First-principles data

When CHCHCHC(a) → CCHCHC(a) + H(a) on the Ir(100) facet is calculated with RPBE//rev-vdW-DF2, the activation energy from the adsorbed reactant is 0.59 eV.

We ran RPBE//rev-vdW-DF2 on MoO2Cl2* → MoOCl2* + O* on Mo(321) already carrying 5.4 × 10¹⁴ Al adatoms/cm² (1.11 nm² cell) (remark: it may split as it lands) and found that its activation energy from the adsorbed reactant is 0.35 eV.

When AlH(CH3)2* → Al(CH3)2* + H* on Al-terminated Al3Ti(110) with 17.1 Al/nm² preadsorbed (1.4 nm² cell) is calculated with optB88-vdW//rev-vdW-DF2 (remark: the same calculation in rev-vdW-DF2 missed its lab check on clean surfaces' barriers), the activation energy from the adsorbed reactant is 0.52 eV, the reverse barrier referenced to the products adsorbed separately is 0.21 eV, the transition-state energy referenced to the vapour-phase reactant is -0.72 eV and the change in transition-state energy from the clean surface, with both energies relative to the gas is 0.33 eV.

We ran RPBE//rev-vdW-DF2 on the dissociation of adsorbed HCHO into HCO* and H* on Ru(0001) bearing 1.3 2,3-dimethyl-1,3-butadiene per nm² (1.59 nm² cell, dmbd: 2,3-dimethylbutadiene) and found that its activation energy from the adsorbed reactant is 0.18 eV.

We ran r²SCAN+rVV10//rev-vdW-DF2 on Rh(hfac)(CO)2* → Rh(CF3C(O)CC(CF3)O)(CO)2* + H* on Rh(211) + 4.5 Si/nm² (1.78 nm² cell, hfac: hexafluoroacetylacetonate) (remark: the same calculation in rev-vdW-DF2 missed its lab check on clean surfaces' barriers; the slab's lower magnetic state isn't used) and found that its activation energy from the adsorbed reactant is 0.90 eV and its transition-state energy referenced to the vapour-phase reactant is -3.43 eV.

When the reaction SiH4* → SiH3* + H* on Si-terminated CoSi2(111) precovered with 1.8 PF3 per nm² (1.12 nm² cell) is calculated with optB88-vdW//rev-vdW-DF2 (remark: the same calculation in rev-vdW-DF2 missed its lab check on clean surfaces' barriers), the activation energy from the adsorbed reactant is 0.61 eV, the reverse barrier referenced to the products adsorbed separately is 1.27 eV and the transition-state energy referenced to the vapour-phase reactant is 0.30 eV.

When the reaction cyclo[CCCHCHCH]* → CCHCHCHC* on Al/Cu-terminated θ-CuAl2(101) is calculated with r²SCAN+rVV10//rev-vdW-DF2 (remark: the same calculation in rev-vdW-DF2 missed its lab check), the activation energy from the adsorbed reactant is 1.54 eV.

When the reaction H2* → 2 H* on Al-terminated Al3Ta(110) precovered with 15.8 Ta per nm² (1.4 nm² cell) is calculated with r²SCAN+rVV10//rev-vdW-DF2 (remark: the same calculation in rev-vdW-DF2 missed its lab check on clean surfaces' barriers; an adsorbed state may be short-lived; it may split as it lands), the activation energy from the adsorbed reactant is 0.00 eV.